With CCSD(T)//ωB97X-D3(BJ), we obtain for electron-impact cracking of SiHBr₂ gas to SiHBr⁺ + Br + 2e⁻ (remark: not checked against measurements) a thermodynamic threshold energy at 0 K of 11.59 eV.
Calculations on the gas-phase dissociative electron attachment e⁻ + GeF4(PMe3) → GeF3(PMe3)⁻ (as loosely held pieces) + F with PBE0-D3(BJ)//ωB97X-D3(BJ) (remark: not checked against measurements) yield a thermodynamic threshold energy at 0 K of 1.96 eV.
Calculations on the gas-phase ion-pair formation e⁻ + MoCpBr2 → MoCpBr⁺ + Br⁻ + e⁻ with ωB97M-V//ωB97X-D3(BJ) (remark: not checked against measurements) yield a thermodynamic threshold energy at 0 K of 6.66 eV.
With CCSD(T)//ωB97X-D3(BJ), we obtain for the gas-phase dissociative electron attachment e⁻ + allyl → CH2=C=CH2 + H⁻ (parent molecule: allyl radical) (remark: not checked against measurements) a thermodynamic threshold energy at 0 K of 1.68 eV.
Calculations on the gas-phase ion-pair formation e⁻ + HF → F⁻ + H⁺ + e⁻ with B2GP-PLYP-D3(BJ)//ωB97X-D3(BJ) (remark: not checked against measurements) yield a thermodynamic threshold energy at 0 K of 15.90 eV.
Calculations on the gas-phase dissociative ionization e⁻ + WO(OMe) → WO + OCH3⁺ (rearranged) + 2 e⁻ with r²SCAN-D4//ωB97X-D3(BJ) (remark: not checked against measurements; a ground state's spin is unsure) yield a thermodynamic threshold energy at 0 K of 12.16 eV.
Calculations on the InF₃⁻ + C₂H₄ channel of dissociative attachment to InF₃(C₂H₄) in the gas phase with CCSD(T)//ωB97X-D3(BJ) (remark: not checked against measurements) yield a thermodynamic threshold energy at 0 K of -1.70 eV.
Calculations on the dissociation of an isolated FeF₂(CO) molecule into FeF(CO) and F⁻ upon capture of a free electron with PBE0-D3(BJ)//ωB97X-D3(BJ) (remark: not checked against measurements) yield a thermodynamic threshold energy at 0 K of 1.46 eV.
With B2GP-PLYP-D3(BJ)//ωB97X-D3(BJ), we obtain for the gas-phase dissociative ionization e⁻ + SiH3(OtBu) → SiH2(OtBu) + H⁺ + 2 e⁻ (remark: not checked against measurements) a thermodynamic threshold energy at 0 K of 17.40 eV.
Calculations on the gas-phase dissociative ionization e⁻ + GeHMeCl → GeHMe⁺ + Cl + 2 e⁻ with ωB97M-V//ωB97X-D3(BJ) (remark: not checked against measurements) yield a thermodynamic threshold energy at 0 K of 11.41 eV.
With CCSD(T)//ωB97X-D3(BJ), we obtain for the gas-phase dissociative electron attachment e⁻ + MoMeF5 → MoF5⁻ + CH3 (remark: not checked against measurements; some of this molecule's thresholds have a large triples correction) a thermodynamic threshold energy at 0 K of -2.28 eV.
Calculations on the gas-phase dissociative electron attachment e⁻ + GeF4(NHMe2) → GeF3(NHMe2) + F⁻ with r²SCAN-D4//ωB97X-D3(BJ) (remark: not checked against measurements) yield a thermodynamic threshold energy at 0 K of 1.93 eV.